Simulation summary

At the HSE06 on r²SCAN geometries level, an O atom (bonded to 1 In and 3 Zn at 1.92 to 2.14 Å) in amorphous In-Ga-Zn-O (In:Ga:Zn = 3:1:2) (pristine, quenched model 3) (remark: such values missed their lab check; a learned potential made the glass) shows a ¹⁷O C_Q of 1.95 MHz.
According to LDA on r²SCAN+rVV10 geometries, a Pca2_1 ZrO₂ (110) slab in vacuum (8 cation layers) (polar axis: c, biaxial strain: +3%, adsorbates: none) (remark: not checked against measurements) has a surface energy γ (mean of both faces, relative to the equally strained crystal) of 1.58 J/m^2, a total energy referenced to the zero-strain bulk monoclinic phase (space group P21/c) of 647.6 meV per cation, an energy of the equally strained parent crystal relative to the unstrained bulk monoclinic (P21/c) phase of 161.1 meV per cation and a magnitude of the vacuum-level step across the film of 0.00 eV.
At the DFT (r2SCAN) level, wurtzite ZnO with Y on 8.33% of the cation sites and compensating vacancies on 4.17% of the cation sites (stress-free, one quasi-random Zn42Y4O48 cell, single domain) (remark: the same calculation in r2SCAN+rVV10 missed its lab check; functionals disagree widely) shows an effective thin-film piezoelectric constant d33,f, clamped in plane, along c of 5.12 pm/V.
According to ωB97M-V//ωB97X-D3(BJ), the gas-phase dissociation Ta(NtBu)Cl⁻ → Ta(NtBu) + Cl⁻ (remark: not checked against measurements) has a D(0 K) of 2.71 eV.
According to DFT-PBEsol, the asymmetric Σ75 grain boundary (3 4̄ 0)/(2 1̄1 10) (52.2°) of Ir (fcc) with S at the interface (lowest configuration found in the search, areal density 3.61 solute atoms/nm²) (remark: not checked against measurements; the solute changed the boundary's structure) has a segregation energy from its most stable site in bulk Ir, mean per solute atom (negative if bound) of -2.85 eV.
According to scalar-relativistic CCSD(T), a single gas-phase pair of neutral Ag and I atoms (lowest electronic state found, head-on collision, vs. center-of-mass energy) (remark: not checked against measurements; less sure, as one determinant describes the pair poorly) has a closest-approach distance at 300 eV of 0.989 Å.
According to rev-vdW-DF2//r²SCAN+rVV10, CoCp(CO)2 adsorbed on bare α-quartz SiO2(0001), closed by siloxane bridges (intact molecule, surface coverage 0.70 nm^-2) (remark: not checked against measurements) has an E_ads (negative for stable adsorption) of -0.44 eV.
According to r²SCAN+rVV10, the band of the Al-O stretch of OH bonded to two Al (mixed with the motion of the slab's own bonds; 3 modes per cell) at the reacting site after the step O-H* + HfCl4 → O-HfCl3* + HCl on hydroxylated α-Al₂O₃(0001) surface with 15.3 bridging OH groups per nm² (1.4 nm² per periodic cell) (remark: such values missed their lab check in r2SCAN+rVV10; the product may have lower forms; less sure, as it couples to atoms that were held) has an intensity-weighted mean harmonic frequency of 699 cm-1.
According to r²SCAN+rVV10, the reaction N-H* + Hf(NMe2)4 → N-Hf(NMe2)3* + HNMe2 (Hf(NMe2)4 = tetrakis(dimethylamido)hafnium) on amorphous Si3N4 with 4.3 F and 4.3 NH per nm² (1.16 nm² cell) (remark: this method missed its lab check on barriers; crowded by its periodic images; its edge-sharing tetrahedra may be unusually reactive; one patch of a glass that a learned potential made; the slab has a lower form) has an activation barrier relative to the adsorbed state of 0.55 eV and an E_TS relative to the separated reactants of -0.85 eV.
According to transition-state theory on r²SCAN+rVV10, the reaction Mo(NtBu)2(NMe2)2 → C12H29MoN4* + H* (by C-H scission; Mo(NtBu)2(NMe2)2 = bis(tert-butylimido)bis(dimethylamido)molybdenum) on W (110), bare (surface cell area 1.48 nm², p = 10 Pa) (remark: this method missed its lab check on sticking probabilities; with estimated vibrations) has a log10 of the net rate per site in s⁻¹ at 150 °C, ignoring competing reactions of 4.2, a log10 of the net rate per site in s⁻¹ at 250 °C, ignoring competing reactions of 4.1, a log10 of the net rate per site in s⁻¹ at 350 °C, ignoring competing reactions of 4.1 and a log10 of the net rate per site in s⁻¹ at 450 °C, ignoring competing reactions of 4.0.
According to DFT (r2SCAN), an In atom (bonded to 4 O; 3.73 Å from the defect) at an O vacancy holding one H (charge -1; as H on metal; the missing O was bonded to 2 In and 1 Zn; nearest metals In at 1.6 Å, In at 1.8 Å, Zn at 2.2 Å, Zn at 2.6 Å and In at 3.4 Å) in InGaZnO₄ (amorphous, low density, 5.24 g/cm³) (remark: such values missed their lab check, which had only other elements; a learned potential made the glass; metals trap two of the electrons, and in HSE06 such forms are almost never as stable as charge +1) has a ¹¹⁵In nuclear quadrupole coupling constant (C_Q) of 267 MHz and an asymmetry η_Q of the quadrupole coupling tensor of 0.70.
According to harmonic transition-state theory on r²SCAN+rVV10//rev-vdW-DF2, the surface reaction CH₂CH* → CH₂C* + H* on the Si-terminated PtSi(011) surface (axes b < a < c) (remark: the same calculation in rev-vdW-DF2 missed its lab check on barriers) has a decadic logarithm of the forward rate coefficient in s⁻¹ at 200 °C of -8.1, a decadic logarithm of the forward rate coefficient in s⁻¹ at 300 °C of -4.3 and a decadic logarithm of the forward rate coefficient in s⁻¹ at 400 °C of -1.7.